{"formula": "amorphous InGaZnO4 with a low mass density of 5.24 g cm⁻³", "case": "In atom (neighbours O at 2.03, 2.17, 2.25 and 2.33 Å; nearest metal In at 2.99 Å; 2.25 Å from the defect) with the most spin in its sphere at an O vacancy holding one H (charge 0; as H on metal; the missing O was bonded to 2 In and 2 Zn; nearest metals In at 1.8 Å, In at 2.2 Å, Zn at 2.3 Å, Zn at 2.5 Å and Ga at 4.0 Å)", "xc": "r²SCAN", "remark": "a learned potential made the glass; this form is never the stable one in HSE06", "s-channel spin population in the atom's projector augmented-wave sphere [electrons]": 0.128, "p-projected spin density integrated over the atomic PAW sphere [electrons]": 0.062, "net spin of d character in the atom's projector augmented-wave sphere [electrons]": 0.005}